DFT results

(0001) face of ruthenium with 25% of its hcp hollows filled by oxygen in a 2×2 superstructure, surface Ru atom (bonded to O and 9 Ru, and to 2 C of the adsorbate; 0.9 Å below the adsorbate-free surface's top heavy atom) beside intact adsorbed RuCpEt(CO)2, adsorbed at a surface density of 0.99 × 10¹⁴ per cm² | PBEsol ΔSCF on r2SCAN+rVV10 geometries (remark: its lab check passed, but had no case like this; at best metastable, as a reacted form is lower) | Ru 3d5/2 binding energy (referenced to the Fermi level, calibrated to one measured line) 280.13 eV | ΔBE(Ru 3d5/2) vs. the substrate peak 0.14 eV
bare RuAl (110) substrate, surface Ru atom (bonded to 6 Al and 4 Ru, and to O and C of the adsorbate; 0.1 Å above the adsorbate-free surface's top heavy atom) beside reacted Co(CO)3(NO) (split into C2CoNO3 (on Al and Ru) and CO (on Ru)), adsorbed at a surface density of 1.00 × 10¹⁴ per cm² | r2SCAN ΔSCF on r2SCAN+rVV10 geometries (remark: its lab check passed, but had no case like this; its calibration, in a metal, may not carry over; other products may be lower) | Ru 3d5/2 binding energy (referenced to the Fermi level, calibrated to one measured line) 278.76 eV